Calculated properties

- SrLaZn3In in P3m1: PBEsol bulk modulus 45 GPa
- MgY3O in Pm-3m: PBEsol bulk modulus 74 GPa
- SnGe12Si3 in P3m1: PBEsol bulk modulus 69 GPa
- Cs2Na2SeIBr in I4mm: MACE-MPA-0 (machine-learned potential) bulk modulus 8 GPa
- Hg3NI3 in Pm: PBEsol bulk modulus 27 GPa
- ScRh2Pt in P4/mmm: PET-OMat-S (machine-learned potential) bulk modulus 183 GPa
- NaAuSnSe2 in P2/c: MACE-MPA-0 (machine-learned potential) bulk modulus 17 GPa
- Cs4SnPbSb4 in I222: PBEsol bulk modulus 14 GPa
- GaSb3As4 in P-3m1: r2SCAN bulk modulus 65 GPa
- Nb3VP4 in P3m1: PET-OMat-S (machine-learned potential) (remark: doubtful: it relaxed to a cell whose proportions differ from the given one's by over 8%) bulk modulus 156 GPa
- BaSrMg4As4 in C2/m: LDA bulk modulus 54 GPa
- CaLiSb in I4/mmm: PBEsol bulk modulus 37 GPa
- BaAl2S4 (barium thioaluminate) in I422: PET-MAD-S 1.6 (machine-learned potential) bulk modulus 36 GPa
- Ta8Zr3Nb in C2/m: PET-OMAD-S (machine-learned potential) bulk modulus 135 GPa
- MgCd3Te2S2 in Fmm2: HSEsol bulk modulus 51 GPa
- NaZnAsO4 (sodium zinc arsenate) in I-4: SevenNet-0 (machine-learned potential) bulk modulus 46 GPa
- NbIrAgPt in Pmmm: MACE-MPA-0 (machine-learned potential) bulk modulus 225 GPa
- LaSi5 in Immm: PET-OMAD-S (machine-learned potential) bulk modulus 87 GPa
- Sn2Pb3GeTe6 in P1: SevenNet-l3i5 (machine-learned potential) bulk modulus 34 GPa
- RbNaZnSe2 in I-4m2: PET-OMat-S (machine-learned potential) bulk modulus 21 GPa
- Zr4Cr in R-3m: HSE06 bulk modulus 110 GPa
- Cd2Pb2SeS3 in C2: PBEsol bulk modulus 63 GPa
- LaNi2P2 in I4/mmm: PET-OMAD-S (machine-learned potential) bulk modulus 120 GPa
- NaGaS2 in P-3m1: PET-MAD-S 1.6 (machine-learned potential) bulk modulus 59 GPa